Computed values

## InSe7Ta16 (P4mm, No. 99)
r2SCAN+rVV10 results
density: 13.25 g/cm^3
energy relative to the most stable decomposition products: 24 meV atom⁻¹
cohesion energy: 6.91 eV per atom
DOS at EF: 0.42 per eV per atom

## YSc3O6 (P21/m)
r2SCAN meta-GGA results
density: 4.61 g/cm^3
energy relative to the most stable decomposition products: 42 meV atom⁻¹
cohesion energy: 7.15 eV per atom

## NO5SiTm2Y (Cc, No. 9)
r2SCAN meta-GGA results
density: 7.23 g/cm^3
energy relative to the most stable decomposition products: 57 meV atom⁻¹

## LiN4TaTi2 (Pmma, No. 51)
r2SCAN meta-GGA results
density: 7.41 g/cm^3
energy relative to the most stable decomposition products: 28 meV atom⁻¹
cohesion energy: 6.35 eV per atom
DOS at EF: 0.23 per eV per atom

## O6SnTi2 (C2/c, No. 15)
r2SCAN meta-GGA results
density: 5.15 g/cm^3
energy relative to the most stable decomposition products: 20 meV atom⁻¹
cohesion energy: 6.12 eV per atom

## AgSe (Cmcm, No. 63)
r2SCAN meta-GGA results
density: 6.21 g/cm^3
energy relative to the most stable decomposition products: 34 meV atom⁻¹
cohesion energy: 2.77 eV per atom
DOS at EF: 0.33 per eV per atom

## Nb2In4Al (P4/mbm)
r2SCAN meta-GGA results
density: 7.66 g/cm^3
energy relative to the most stable decomposition products: 33 meV atom⁻¹
cohesion energy: 3.89 eV per atom
DOS at EF: 0.47 per eV per atom

## MnCoRhSb (F-43m)
r2SCAN meta-GGA results
density: 9.58 g/cm^3
energy relative to the most stable decomposition products: 49 meV atom⁻¹
cohesion energy: 4.31 eV per atom
DOS at EF: 0.19 per eV per atom

## TiCuSi (Pnma), no spin
r2SCAN meta-GGA results
density: 5.68 g/cm^3
cohesion energy: 4.99 eV per atom
DOS at EF: 0.564 per eV per atom

## Be3LiMg2ScSe10Zn3 (Pm, No. 6)
r2SCAN meta-GGA results
density: 4.37 g/cm^3
energy relative to the most stable decomposition products: 64 meV atom⁻¹
cohesion energy: 3.64 eV per atom

## Al2CMo3 (P4132, No. 213)
HSE06 hybrid DFT results
density: 7.42 g/cm^3
energy relative to the most stable decomposition products: 88 meV atom⁻¹

## LuHf2B6 (R-3m)
r2SCAN meta-GGA results
density: 10.77 g/cm^3
energy relative to the most stable decomposition products: 6 meV atom⁻¹
cohesion energy: 7.00 eV per atom
DOS at EF: 0.16 per eV per atom

## RbAg2Au3 (P6/mmm)
r2SCAN meta-GGA results
density: 11.26 g/cm^3
energy relative to the most stable decomposition products: 41 meV atom⁻¹
cohesion energy: 2.95 eV per atom
DOS at EF: 0.25 per eV per atom

## Mo3O12V2 (P21/c, No. 14)
r2SCAN+rVV10 results
density: 3.58 g/cm^3
energy relative to the most stable decomposition products: 45 meV atom⁻¹
cohesion energy: 5.93 eV per atom

## B4HfY (P6/mmm, No. 191)
r2SCAN meta-GGA results
density: 7.88 g/cm^3
energy relative to the most stable decomposition products: -12 meV atom⁻¹
cohesion energy: 6.74 eV per atom
DOS at EF: 0.21 per eV per atom

## Co27Mn26Y (Pm-3m, No. 221)
r2SCAN meta-GGA results
density: 8.16 g/cm^3
energy relative to the most stable decomposition products: 99 meV atom⁻¹
cohesion energy: 4.08 eV per atom
DOS at EF: 0.78 per eV per atom

## Au3Ti4W8 (I4/mmm, No. 139)
r2SCAN meta-GGA results
density: 15.46 g/cm^3
energy relative to the most stable decomposition products: 22 meV atom⁻¹
cohesion energy: 6.39 eV per atom
DOS at EF: 0.48 per eV per atom

## Ir3Ni (I4/mmm, No. 139)
r2SCAN meta-GGA results
density: 19.65 g/cm^3
energy relative to the most stable decomposition products: 18 meV atom⁻¹
cohesion energy: 6.50 eV per atom
DOS at EF: 1.00 per eV per atom

## Ta3Sn2B4 (Immm)
r2SCAN meta-GGA results
density: 11.11 g/cm^3
energy relative to the most stable decomposition products: 197 meV atom⁻¹
cohesion energy: 6.57 eV per atom
DOS at EF: 0.37 per eV per atom

## Hf5N8Sc2 (I4/mmm, No. 139)
r2SCAN meta-GGA results
density: 10.02 g/cm^3
energy relative to the most stable decomposition products: 48 meV atom⁻¹
cohesion energy: 7.20 eV per atom
DOS at EF: 0.13 per eV per atom

## K4Mg3Rb2Se6Si3Te6 (Cmm2, No. 35)
r2SCAN+rVV10 results
density: 3.99 g/cm^3
energy relative to the most stable decomposition products: 17 meV atom⁻¹
cohesion energy: 3.39 eV per atom

## Ag4Zn4Sn3O12 (R3m)
r2SCAN meta-GGA results
density: 6.54 g/cm^3
energy relative to the most stable decomposition products: 53 meV atom⁻¹
cohesion energy: 3.95 eV per atom

## Be2C2Si (P-4m2, No. 115)
r2SCAN+rVV10 results
density: 2.88 g/cm^3
cohesion energy: 5.67 eV per atom

## Hf3Hg3Os4Zr3 (I4mm, No. 107)
r2SCAN meta-GGA results
density: 14.67 g/cm^3
energy relative to the most stable decomposition products: 24 meV atom⁻¹
cohesion energy: 5.89 eV per atom
DOS at EF: 0.44 per eV per atom

## GaO3Sc (C2/m, No. 12)
r2SCAN meta-GGA results
density: 4.59 g/cm^3
energy relative to the most stable decomposition products: 0 meV atom⁻¹
cohesion energy: 6.05 eV per atom

## La4O4S2Se (Amm2, No. 38)
r2SCAN meta-GGA results
density: 5.60 g/cm^3
energy relative to the most stable decomposition products: 2 meV atom⁻¹
cohesion energy: 6.37 eV per atom

## HgIn2SnP4 (I-42m)
r2SCAN+rVV10 results
density: 5.52 g/cm^3
energy relative to the most stable decomposition products: 22 meV atom⁻¹
cohesion energy: 3.13 eV per atom

## Al2BiIrPd2 (I4/mmm, No. 139)
r2SCAN meta-GGA results
density: 10.75 g/cm^3
cohesion energy: 4.86 eV per atom
DOS at EF: 0.257 per eV per atom

## O40Sn4Ti15W (P-1, No. 2)
r2SCAN meta-GGA results
density: 5.16 g/cm^3
energy relative to the most stable decomposition products: 41 meV atom⁻¹
cohesion energy: 6.35 eV per atom
DOS at EF: 0.13 per eV per atom

## As3Ge4Ru3 (Im-3m, No. 229)
r2SCAN meta-GGA results
density: 8.34 g/cm^3
energy relative to the most stable decomposition products: 92 meV atom⁻¹
cohesion energy: 4.53 eV per atom
DOS at EF: 0.02 per eV per atom

## O8Rh2TaV (Imm2, No. 44)
r2SCAN+rVV10 results
density: 7.41 g/cm^3
energy relative to the most stable decomposition products: 22 meV atom⁻¹
cohesion energy: 6.02 eV per atom

## C2TaZr (I41/amd, No. 141)
r2SCAN meta-GGA results
density: 10.27 g/cm^3
energy relative to the most stable decomposition products: 31 meV atom⁻¹
cohesion energy: 8.09 eV per atom
DOS at EF: 0.28 per eV per atom